DFT results

Q: What does DFT (PBE) give for Ti3O4 (I-43d)?
A: The density is 5.32 g/cm³, the energy above competing phases is 375 meV/atom, the cohesive energy is 6.47 eV/atom and the states at Fermi level is 0.53 per eV per atom.

Q: What does r2SCAN+U give for YbHfO3 (Pnma) (spin-restricted)?
A: The density is 10.45 g/cm³.

Task: estimate the r2SCAN meta-GGA result for CaY3ON3 (P4/mmm).
Answer: density 5.23 g/cm³, energy above competing phases 23 meV/atom and cohesive energy 6.21 eV/atom

Task: estimate the r2SCAN meta-GGA result for Cs2UO2Cl4 (C2/m).
Answer: density 4.21 g/cm³, energy above competing phases -96 meV/atom and cohesive energy 4.52 eV/atom

Task: estimate the DFT (PBE) result for MnPdAs (P4/nmm).
Answer: density 8.03 g/cm³, energy above competing phases 95 meV/atom, cohesive energy 3.73 eV/atom and states at Fermi level 0.34 per eV per atom

Q: What does r2SCANh give for Be3B14 (R3m)?
A: The density is 2.47 g/cm³.

Task: estimate the r2SCAN meta-GGA result for Ti2ZnB2 (Cmmm).
Answer: density 5.45 g/cm³, energy above competing phases 8 meV/atom, cohesive energy 5.42 eV/atom and states at Fermi level 0.28 per eV per atom

Q: What does DFT (PBE) give for RbMnO4 (I41/a)?
A: The density is 3.01 g/cm³, the energy above competing phases is 5 meV/atom and the cohesive energy is 4.43 eV/atom.
As measured, RbMnO4 (Pnma) has a density of 3.235 g/cm³ (283.55 K).

Task: estimate the r2SCAN+U result for LiFeF4 (P-421m).
Answer: density 3.56 g/cm³ and energy above competing phases 1 meV/atom

Q: What does r2SCAN meta-GGA give for IrPSe (P21/c) (no spin)?
A: The density is 10.11 g/cm³, the cohesive energy is 4.93 eV/atom and the states at Fermi level is 0.02 per eV per atom.
When IrPSe (pyrite-type derivative) is measured, the density is 10.3 g/cm³ (298 K, ordered, X-ray density).

Task: estimate the r2SCAN+U result for Ag3FeOF4 (Pc).
Answer: density 6.52 g/cm³

Task: estimate the r2SCAN+D4 result for GeCl4 (P21/c).
Answer: density 2.43 g/cm³ and energy above competing phases -339 meV/atom

Q: What does optB86b-vdW give for YTiO3 (P63/mmc)?
A: The density is 4.85 g/cm³.

Q: What does r2SCAN meta-GGA give for SrTiAs2O6 (R-3)?
A: The density is 4.60 g/cm³, the energy above competing phases is 176 meV/atom and the cohesive energy is 5.12 eV/atom.

Q: What does r2SCAN meta-GGA give for Li2FeCl4 (Cmmm)?
A: The density is 2.61 g/cm³, the energy above competing phases is -1 meV/atom and the cohesive energy is 3.51 eV/atom.

Q: What does r2SCAN+U give for NiFeO(AsO4) (C2/c)?
A: The density is 4.77 g/cm³ and the energy above competing phases is 14 meV/atom.

Task: estimate the r2SCAN meta-GGA result for Mn8FeH (I4/mmm).
Answer: density 6.48 g/cm³, energy above competing phases 50 meV/atom, cohesive energy 3.25 eV/atom and states at Fermi level 0.56 per eV per atom

Q: What does r2SCAN meta-GGA give for Li2AgF6 (P42/mnm)?
A: The density is 3.89 g/cm³, the energy above competing phases is -8 meV/atom and the cohesive energy is 3.23 eV/atom.

Task: estimate the r2SCAN meta-GGA result for GdAgSi (P-6m2).
Answer: density 7.77 g/cm³, energy above competing phases 75 meV/atom, cohesive energy 4.36 eV/atom and states at Fermi level 0.42 per eV per atom

Task: estimate the r2SCAN meta-GGA result for LiClO4 (I41/amd).
Answer: density 2.50 g/cm³, energy above competing phases 119 meV/atom and cohesive energy 2.96 eV/atom
Experiment gives LiClO4 (Pnma) a density of 2.43 g/cm³ (298 K).

Q: What does r2SCAN meta-GGA give for CsNiCl3-type CsCdBr3?
A: The density is 4.57 g/cm³, the energy above competing phases is -19 meV/atom and the cohesive energy is 2.64 eV/atom.
Measurements on CsCdBr3 (P63/mmc) find a density of 4.77 g/cm³ (hexagonal).

Q: What does r2SCAN meta-GGA give for Mg2Ti3N5 (P-1)?
A: The density is 4.51 g/cm³, the energy above competing phases is -2 meV/atom, the cohesive energy is 5.79 eV/atom and the states at Fermi level is 0.21 per eV per atom.

Q: What does r2SCAN meta-GGA give for LiMnRhGa (F-43m)?
A: The density is 7.14 g/cm³, the energy above competing phases is -21 meV/atom, the cohesive energy is 3.78 eV/atom and the states at Fermi level is 0.30 per eV per atom.

Q: What does DFT (PBE) give for Ba2TmTaO6 (Fm-3m)?
A: The density is 7.92 g/cm³ and the energy above competing phases is -62 meV/atom.